## GeSc2S4 (Fmmm)
DFT-LDA results
remark: doubtful: it includes the strain energy of another functional's geometry
total energy with respect to the I-4m2-ordered phase: 40.62 meV/atom

## CaFeRhP2 (C2)
HSEsol results
remark: doubtful: it includes the strain energy of another functional's geometry
total energy with respect to the I-4m2-ordered phase: -28.71 meV/atom

## CaFeNiSi2 (F222)
vdW-DF2 results
remark: doubtful: it includes the strain energy of another functional's geometry
total energy with respect to the I-4m2-ordered phase: -5.962 meV/atom

## MgZn2S3 (C222)
DFT-LDA results
remark: doubtful: it includes the strain energy of another functional's geometry
total energy with respect to the I-4m2-ordered phase: 2.218 meV/atom

## CoPdZrSi2 (F222), F222 order
hybrid DFT (HSE06) results
remark: doubtful: it includes the strain energy of another functional's geometry
total energy with respect to the I-4m2-ordered phase: -31.55 meV/atom

## CrHfCN (Imma)
hybrid DFT (HSE06) results
remark: doubtful: it includes the strain energy of another functional's geometry
total energy with respect to the I-4m2-ordered phase: -11.98 meV/atom

## In2Ga2BAs5 (Imm2), Imm2-ordered, unlike-pair fraction 60%
PBEsol+D3 results
remark: doubtful: it includes the strain energy of another functional's geometry
total energy with respect to the I-4m2-ordered phase: -1.183 meV/atom

## SrCuNiP2 (C2)
optB88-vdW results
remark: doubtful: it includes the strain energy of another functional's geometry
total energy with respect to the I-4m2-ordered phase: -10.24 meV/atom

## CsLiCdSe2 (P2/c)
DFT (PBEsol) results
remark: doubtful: it relaxed to a cell whose proportions differ from the given one's by over 8%
total energy with respect to the I-4m2-ordered phase: 12.42 meV/atom

## LaMnRuP2 (F222)
hybrid DFT (HSE06) results
remark: doubtful: it includes the strain energy of another functional's geometry
total energy with respect to the I-4m2-ordered phase: -20.85 meV/atom

## Sc4SiPS2 (Fmmm)
PET-OMat-S (machine-learned potential) results
total energy with respect to the I-4m2-ordered phase: 11.17 meV/atom

## RbNaCdTe2 (P2/c)
MACE-MPA-0 (machine-learned potential) results
total energy with respect to the I-4m2-ordered phase: -15.19 meV/atom

## SrCuZnAs2 (C2)
vdW-DF2 results
remark: doubtful: it includes the strain energy of another functional's geometry
total energy with respect to the I-4m2-ordered phase: 0.348 meV/atom

## SrFeRhAs2 (C2)
r2SCAN-L results
remark: doubtful: it includes the strain energy of another functional's geometry
total energy with respect to the I-4m2-ordered phase: -28.24 meV/atom

## CsRbAg2Br6 (P4/mmm), P4/mmm-ordered, unlike-pair fraction 67%
TM results
remark: doubtful: it includes the strain energy of another functional's geometry
total energy with respect to the I-4m2-ordered phase: -0.791 meV/atom

## Ag2InSbSe4 (Cmme)
hybrid DFT (HSE06) results
remark: doubtful: it includes the strain energy of another functional's geometry
total energy with respect to the I-4m2-ordered phase: -4.642 meV/atom

## CeAu4ZnGa (P4_2/mmc)
OFR2 results
remark: doubtful: it includes the strain energy of another functional's geometry
total energy with respect to the I-4m2-ordered phase: 1.462 meV/atom

## MgLaIrGe2 (C2)
optPBE-vdW results
remark: doubtful: it includes the strain energy of another functional's geometry
total energy with respect to the I-4m2-ordered phase: 21.54 meV/atom

## Sn3GeSi2 (C222)
hybrid DFT (HSE06) results
total energy with respect to the I-4m2-ordered phase: -0.224 meV/atom

## CaRuCuSi2 (C2)
vdW-DF2 results
remark: doubtful: it includes the strain energy of another functional's geometry
total energy with respect to the I-4m2-ordered phase: -43.53 meV/atom

## InGa2Al2P5 (Imm2)
DFT (r2SCAN) results
total energy with respect to the I-4m2-ordered phase: -1.724 meV/atom

## CaCoRuGe2 (C2)
DFT (PBEsol) results
total energy with respect to the I-4m2-ordered phase: -2.955 meV/atom

## LaPdPtGe2 (C2)
HSE03 results
remark: doubtful: it includes the strain energy of another functional's geometry
total energy with respect to the I-4m2-ordered phase: 0.955 meV/atom

## BaMgAg2Al (F222), ordered variant in F222
N12 results
remark: doubtful: it includes the strain energy of another functional's geometry
total energy with respect to the I-4m2-ordered phase: -1.459 meV/atom

## SrCuMnGe2 (C2)
hybrid DFT (HSE06) results
remark: not the ground state; doubtful: it includes the strain energy of another functional's geometry
total energy with respect to the I-4m2-ordered phase: 79.22 meV/atom